## HfNbSeSTe2 (P1, No. 1)
rVV10 results
energy of mixing from HfNbSe2Te2 and HfNbS2Te2 in the Cm structure: 1.523 meV/atom